First-principles data

TcHg10PbSe4S8 in P1 was studied in r2SCAN+rVV10, where its ΔHf equals -0.16 eV atom⁻¹.
gadolinium gallium garnet (Ga5Gd3O12) was studied in r²SCAN, where its ΔHf equals -2.77 eV atom⁻¹.
Cd2ZnBeS4 in Pc was studied in r²SCAN, where its ΔHf equals -0.94 eV atom⁻¹.
Within r²SCAN, YMg7 in Cmcm is found to have a ΔHf of -0.01 eV atom⁻¹.
VAsO4 in P-1 was studied in r²SCAN, where its ΔHf equals -1.96 eV atom⁻¹.
Within r²SCAN, CaBeC2O6 in P-4 is found to have a ΔHf of -2.16 eV atom⁻¹.
MgLi2B4C4 in P21/m was studied in r2SCAN+rVV10, where its ΔHf equals -0.33 eV atom⁻¹.
Within r²SCAN, Ta2LiN3 in P63/mcm is found to have a ΔHf of -1.35 eV atom⁻¹.
Within r²SCAN, Ba3GeO4 in P-4 is found to have a ΔHf of -2.52 eV atom⁻¹.
Within r²SCAN, Ta32BeSr7O88 in C2 (spin polarisation off) is found to have a ΔHf of -3.19 eV atom⁻¹.
Within r²SCAN, Al12Ni17Si20 in I-43m is found to have a ΔHf of -0.50 eV atom⁻¹.
Within r²SCAN, Ta24ScAs16S16 in Pm is found to have a ΔHf of -0.82 eV atom⁻¹.